Calculated properties

Q: What does r²SCAN give for LaY2In (space group Immm)?
A: The R(450 nm) is 53 %, the R(550 nm) is 55 %, the R(633 nm) is 57 % and the R(650 nm) is 57 %.

Q: What does r²SCAN give for Y3PtIn3Si2 (space group P-62m)?
A: The R(450 nm) is 55 %, the R(550 nm) is 52 %, the R(633 nm) is 49 % and the R(650 nm) is 50 %.

Task: estimate the r²SCAN result for Ni3Be2Si2 (space group R3m).
Answer: R(450 nm) 37 %, R(550 nm) 51 %, R(633 nm) 64 % and R(650 nm) 65 %

Task: estimate the r²SCAN result for LaPd6Si6 (space group Ibam).
Answer: R(450 nm) 48 %, R(550 nm) 51 %, R(633 nm) 50 % and R(650 nm) 50 %

Q: What does r²SCAN give for Zr2Ru5AlSi2 (space group P4/mbm)?
A: The R(450 nm) is 51 %, the R(550 nm) is 49 %, the R(633 nm) is 53 % and the R(650 nm) is 52 %.

Task: estimate the r²SCAN result for AgAu5Sb6 (space group C2/m).
Answer: R(450 nm) 78 %, R(550 nm) 74 %, R(633 nm) 79 % and R(650 nm) 80 %

Task: estimate the r²SCAN result for Pt12AgSn3 (space group P4/mmm).
Answer: R(450 nm) 59 %, R(550 nm) 62 %, R(633 nm) 64 % and R(650 nm) 65 %

Q: What does r²SCAN give for Sc4Ru2GaSn (space group R-3m)?
A: The R(450 nm) is 46 %, the R(550 nm) is 43 %, the R(633 nm) is 39 % and the R(650 nm) is 39 %.

Task: estimate the r²SCAN result for Mg3Pt2Ga (space group Ibam).
Answer: R(450 nm) 66 %, R(550 nm) 70 %, R(633 nm) 71 % and R(650 nm) 72 %

Task: estimate the r²SCAN+rVV10 result for BaGaAs (space group C2/m).
Answer: R(450 nm) 42 %, R(550 nm) 37 %, R(633 nm) 34 % and R(650 nm) 34 %

Task: estimate the r²SCAN+rVV10 result for SnIrTe4 (space group C2/m).
Answer: R(450 nm) 51 %, R(550 nm) 53 %, R(633 nm) 53 % and R(650 nm) 52 %

Q: What does r²SCAN give for MoNiGe (space group Pnma)?
A: The R(450 nm) is 50 %, the R(550 nm) is 54 %, the R(633 nm) is 56 % and the R(650 nm) is 55 %.

Q: What does r²SCAN give for Y3C5 (space group P4/mmm)?
A: The R(450 nm) is 25 %, the R(550 nm) is 43 %, the R(633 nm) is 47 % and the R(650 nm) is 48 %.

Q: What does r²SCAN give for Y2RuGa3 (space group R-3m)?
A: The R(450 nm) is 46 %, the R(550 nm) is 49 %, the R(633 nm) is 52 % and the R(650 nm) is 52 %.

Q: What does r²SCAN give for YZrIn2 (space group P4/mmm)?
A: The R(450 nm) is 47 %, the R(550 nm) is 48 %, the R(633 nm) is 50 % and the R(650 nm) is 50 %.

Task: estimate the r²SCAN result for Zr3Ag2Zn (space group P4/mmm).
Answer: R(450 nm) 47 %, R(550 nm) 54 %, R(633 nm) 57 % and R(650 nm) 58 %